Calculations on the gas-phase reaction Mo(Me-amd)3 + H2 → MoH(Me-amd)2 + HMe-amd (Me-amd: N,N'-dimethylacetamidinato) with PBE0-D3(BJ) (remark: not checked against measurements) yield a ΔH_rxn at 298 K of 124.8 kJ/mol and a ΔS(298 K, 1 bar) for the reaction of 55 J/(mol K).
Calculations on the Σ51 (551)[1-10] symmetric tilt grain boundary in diamond-cubic Ge with HSE (remark: from thin grains and few k-points, so it can be tenths of an eV off) yield a calculated band gap of 0.42 eV, a position of the highest occupied level relative to the bulk valence band edge of -0.06 eV and a lowest empty level relative to the bottom of the bulk conduction band of -0.35 eV.